DFT results

diamond cubic Si (Fd-3m), Cu on Si's site, charge 0, spin 1/2, about Cs symmetry, nucleus: Si with 3 Si at 2.32 to 2.39 Å and 1 Cu at 2.33 Å, 3.67 Å from the atom with the most spin / DD-PBE0 on HSE06 geometries (remark: not the lowest state that a search found; not HSE06's ground state; may be spin-contaminated; sensitive to the k-mesh) / net spin on the atom (in its Voronoi cell): -0.049 electrons
4H-silicon carbide, chlorine atom occupying a carbon lattice site neighboring interstitial oxygen, 4H polytype, charge 0, spin 1/2, on the quasi-cubic site of C, about Cs symmetry, nucleus: Si with 4 C at 1.87 to 1.90 Å and 1 Si at 2.59 Å, 2.59 Å from the atom with the most spin, mean of 2 alike / HSE06 hybrid DFT / net spin on the atom (in its Voronoi cell): 0.059 electrons / net s spin on the atom (in its PAW sphere): 0.002 electrons / net p spin on the atom (in its PAW sphere): 0.003 electrons / net d spin on the atom (in its PAW sphere): 0.015 electrons
monoclinic hafnium dioxide, nitrogen atom occupying an oxygen lattice site neighboring interstitial hydrogen, charge +1, spin 1/2, on the O site with 3 Hf at a mean 2.08 Å, about C1 symmetry, nucleus: Hf with 6 O at 2.05 to 2.24 Å and 1 N at 2.17 Å, 2.17 Å from the atom with the most spin / DD-PBE0 on HSE06 geometries (remark: this charge is never the stable one) / net spin on the atom (in its Voronoi cell): -0.010 electrons
quartz (silicon dioxide) (P3₂21), iron atom occupying a silicon lattice site, charge +1, spin 3/2, about C2 symmetry, nucleus: Fe with 4 O at 1.69 Å, part of the defect and with the most spin / PBEsol on HSE06 geometries / net spin on the atom (in its Voronoi cell): 2.202 electrons